Crystal; Space group; Functional; Result
orthorhombic NiSc2LiC4; Immm, no. 71; r²SCAN; E_form -0.30 eV per atom
Rh3InN; Pm-3m; PBEsol; net magnetization 0.00 μB per atom
half-Heusler AuLiSb; -; r²SCAN; average volume per atom 21.1 A^3/atom
laitakarite (Bi4Se3); -; a constant relaxation time in r2SCAN with spin-orbit coupling; "Seebeck coefficient S at room temperature and zero doping -49 μV/K; n-type Seebeck coefficient S (CRTA, n = 10²⁰ cm⁻³, T = 300 K) -47 μV/K; p-type Seebeck coefficient S (CRTA, p = 10²⁰ cm⁻³, T = 300 K) -41 μV/K"
cubic ThPo; Pm-3m, no. 221; linear response in r2SCAN; EPC constant λ calculated with r2SCAN 0.13
Zr5Bi3P; P63/mcm; a learned potential, quasi-harmonic to first order, on a structure that the potential relaxed and DFT didn't; thermal expansion coefficient along the c axis at room temperature from a machine-learned potential 15.2 10⁻⁶/K
trigonal Al6YSiP8; P3m1, no. 156; r²SCAN; net magnetization 0.00 μB per atom
InThTe; P4/nmm; PBEsol; "ρ_calc 9.24 g/cc; Fermi-level density of states 0.52 per eV per atom"